two-dimensional NbOBr$_2$ monolayer with the NbOI$_2$-type lattice, at +4% strain along the metal-oxygen chain axis with the other axis held, uniform polarization reversal at fixed lattice by LDA (remark: not checked against measurements) → switching barrier 89.58 meV per 8-atom cell